Q: What does r2SCAN+rVV10//rev-vdW-DF2 give for bond scission in (CH3)2NNH2* to give N(CH3)2* and NH2* on Mo(110) with a pre-existing NH adlayer of density 10.7 nm⁻² (cell cross-section 1.12 nm^2) (remark: the same calculation in rev-vdW-DF2 missed its lab check on clean surfaces' barriers; any barrier to entering the layer is left out; further bonds break past the saddle)?
A: The E$_{TS}$ relative to the gas-phase reactant is 0.07 eV.

Task: estimate the optB88-vdW//rev-vdW-DF2 result for dissociation of adsorbed Si$_2$H$_6$ into 2 adsorbed SiH$_3$ on the Si-terminated TaSi$_2$(10$\bar{1}$2) surface precovered with 9.2 Cl per nm² (surface cell area 1.53 nm²) (remark: the same calculation in rev-vdW-DF2 missed its lab check on clean surfaces' barriers; the layer has a lower arrangement that the search missed; the surface itself rearranges; counts from the reactant's rearranged layer; the top may be too high, as its layer is in a higher form than the reactant's; may include a further rebuilding of the surface; the layer is metastable; only an estimate, as no saddle converged).
Answer: E$_{TS}$ relative to the gas-phase reactant 2.54 eV